Computed values

r2SCAN run on AlZr (space group Cmcm, orthorhombic), aluminum monovacancy (remark: not checked against measurements; uses lower magnetic states in which it wasn't relaxed) finished: a-axis migration volume = 3.5 Å³, ν_0 (Vineyard), a-axis hop = 45 THz, magnitude of the unstable-mode frequency at the saddle point along the a direction = 4.8 THz
r2SCAN run on amorphous multicomponent oxide with In, Ga and Zn cations in a mole ratio of 1:1:2, In atom (bonded to 5 O; 3.41 Å from the defect) at interstitial H (charge +1; as a hydroxyl; nearest metals Zn at 2.5 Å, Zn at 2.6 Å, Zn at 2.6 Å, Zn at 2.9 Å and Zn at 3.0 Å) (remark: such values missed their lab check, which had only other elements; a learned potential made the glass; includes a lasting rearrangement of the glass) finished: ¹¹⁵In NMR quadrupolar coupling parameter C_Q = -262 MHz, EFG tensor asymmetry = 0.44